Calculated properties

Formula & Space group & System & Theory & Surface energy γ [J m-2] \\
\hline
(1 1 2)-oriented Au₅Cu₂Ni surface & P4/mmm & nonmagnetic calculation & r2SCAN & 1.1 \\